Q: What does DFT-r2SCAN give for Ti4AgC3 [P63/mmc]?
A: The 400–700 nm absorption cross section per volume of a sphere in water in the small-particle limit is 16 μm²/μm³ and the 700–1350 nm absorption cross section per volume of a sphere in water in the small-particle limit is 5.4 μm²/μm³.

Task: estimate the DFT-r2SCAN result for TmNi4P2 [P42/mnm].
Answer: 400–700 nm absorption cross section per volume of a sphere in water in the small-particle limit 21 μm²/μm³ and 700–1350 nm absorption cross section per volume of a sphere in water in the small-particle limit 6.3 μm²/μm³